Crystal, Symmetry, System, Theory, Remark, Energy barrier for dissociative chemisorption of H2O(g) with the chosen functional [eV]
AlGaHgO4, Imma, (110) facet, r2SCAN, "on (110), with the saddle 0.71 eV below the gas", 0.00